Simulation summary

Within HSE06, a Cr substitutional on Cd (Cr_Cd) in wurtzite CdS in P6₃mc (remark: a charge may not be stable; this method missed its lab check) is found to have a highest stable charge state of 2 e.

Within DD-RSH-CAM, a P substitutional on Hf (P_Hf) in hafnon (HfSiO₄) (remark: this method missed its lab check) is found to have a highest stable charge state of 1 e and a minimum stable charge state of -3 e.

Within HSE06, a Ni substitutional on Zr (Ni_Zr) in polar orthorhombic ZrO₂ (remark: a further charge may be stable; this method missed its lab check) is found to have a highest stable charge state of 2 e.

Within HSE06, a S substitutional on P (S_P) in c-BP (remark: a further charge may be stable; this method missed its lab check) is found to have a highest stable charge state of 1 e and a minimum stable charge state of 0.00 e.

An As substitutional on Si (As_Si) in zinc-blende GeSi was studied in HSE06 (remark: this method missed its lab check), where its highest stable charge state equals 1 e and its minimum stable charge state equals 0.00 e.

Within r2SCAN with HSE06 band edges, H on O's site in rutile SnO2 in P42/mnm (remark: a further charge may be stable; this method missed its lab check) is found to have a highest stable charge state of 1 e and a minimum stable charge state of 0.00 e.

Within DD-RSH-CAM, a Nb substitutional on Ti (Nb_Ti) in anatase (TiO₂) (remark: a further charge may be stable; this method missed its lab check) is found to have a highest stable charge state of 1 e and a minimum stable charge state of 0.00 e.

H on F's site in rhombohedral YOF in R-3m was studied in DD-RSH-CAM, where its highest stable charge state equals 2 e.

Within HSE06, an interstitial Cu atom (Cuᵢ) in zinc-blende InP (remark: a lower state may be missing; this method missed its lab check) is found to have a highest stable charge state of 1 e and a minimum stable charge state of 0.00 e.

An In substitutional on Si (In_Si) in beta-Si₃N₄ was studied in r2SCAN with HSE06 band edges (remark: a further charge may be stable; this method missed its lab check), where its highest stable charge state equals 0.00 e.

An interstitial F atom (Fᵢ) in alpha-Al₂O₃ was studied in HSE06 (remark: a lower state may be missing; the carriers may be the host's own; a charge may not be stable; this method missed its lab check), where its highest stable charge state equals 3 e.

Within DD-RSH-CAM, a substitutional I impurity (I_Ge) in diamond-cubic Ge in Fd3̄m (remark: a charge may not be stable; this method missed its lab check) is found to have a highest stable charge state of 2 e.

Within DD-RSH-CAM, N on Sb's site in zinc-blende GaSb in F-43m (remark: a lower state may be missing) is found to have a highest stable charge state of 0.00 e.

S on O's site in B-Nb2O5 in C2/c (on the 8f site with 2 Nb neighbours at a mean 1.94 Å) was studied in r2SCAN with HSE06 band edges (remark: a further charge may be stable), where its highest stable charge state equals 6 e and its minimum stable charge state equals 0.00 e.

Within DD-RSH-CAM, an interstitial Zn atom (Znᵢ) in 3C-SiC in F4̄3m (remark: a further charge may be stable; a lower state may be missing; this method missed its lab check) is found to have a highest stable charge state of 2 e and a minimum stable charge state of 0.00 e.

Within DD-RSH-CAM, an interstitial P atom (Pᵢ) in B1 N1 in F4̄3m (remark: a lower state may be missing; a further charge may be stable; the guest may have taken a host atom's site; this method missed its lab check) is found to have a highest stable charge state of 3 e.